Computed values

Compound, Space group, Case, experiment, Functional, Remark, Result
NbIrGe, Pnma, "(010) surface, 5.9 Å film", -, DFT-PBE, -, density of states within about 0.2 eV of the Fermi level 0.827 states/eV per atom
rhombohedral MgSrSeTe, "R3m, no. 160", -, -, hybrid DFT (HSE06), -, computed smallest direct gap 2.558 eV
monoclinic W3S5Se, "Cm, no. 8", "two-dimensional (2D) nanosheet, 1 layer thick", -, hybrid DFT (HSE06), doubtful, ionization energy 5.83 eV
SrTaO3, R-3m, -, -, r2SCAN+rVV10, -, density of states within about 0.4 eV of the Fermi level 0.221 states/eV per atom
(10-10) 211 MAX phase AlV2C surface, -, 5.0 Å slab, "bulk AlV2C (MAX phase, P63/mmc): band gap 0 eV (a metal, no gap)", DFT-PBE, -, computed band gap 0.00 eV
rhombohedral ZrCdO3, "R32, no. 155", -, -, DFT-PBEsol, -, energy of formation -2.49 eV/atom
(100) monoclinic ordered Ge0.75Si0.25 surface, "C2/m, no. 12", H-terminated 13.0 Å slab, -, DFT (r2SCAN), -, surface energy relative to the bulk and H2 molecules 0.295 J/m²
diamond cubic Si, Fd-3m, "(111) surface, 6.3 Å film, hydrogen-capped", -, hybrid DFT (HSE06), -, electron affinity 3.22 eV
monoclinic ordered Ta0.875Nb0.125C, "C2/m, no. 12", -, -, DFT (r2SCAN), -, density of states within about 0.4 eV of the Fermi level 0.306 states/eV per atom
hexagonal FeSb, "P6_3/mmc, no. 194", -, -, DFT-PBEsol, -, net moment 0.67 μB/atom
(111) bcc Fe surface, -, 7.4 Å slab, Fe (Im-3m): mean surface energy 2 J/m², DFT-PBE, -, surface energy 2.74 J/m2
tetragonal Ni3CoSi8, "P4/mmm, no. 123", "neutral V(Ni) center (site 1 of 2), 48-atom simulation cell", -, DFT (LDA), -, density of states within about 0.4 eV of the Fermi level 0.223 states/eV per atom
trigonal ordered Mg0.25Zn0.75S0.5Se0.5, "P3m1, no. 156", "neutral Se(i) center, 32-atom host supercell, chemical potentials taken from the elemental phases", -, PET-OMat-S (machine-learned potential), -, defect formation energy 1.95 eV
rhombohedral AgAu, "R-3m, no. 166", -, -, PW91, -, density of states within about 0.2 eV of the Fermi level 0.291 states/eV per atom; mean Fermi velocity 13.16 10⁵ m/s
(100) monoclinic Ga2O3 surface, -, 12.1 Å slab, -, DFT-PBEsol, doubtful: it includes the strain energy of another functional's geometry, surface energy 0.72 J/m2
trigonal Zr2HfCN2, "P3m1, no. 156", "neutral V(Zr) center (next to 6 N), 24-atom simulation cell", -, BLYP, -, density of states within about 0.4 eV of the Fermi level 0.189 states/eV per atom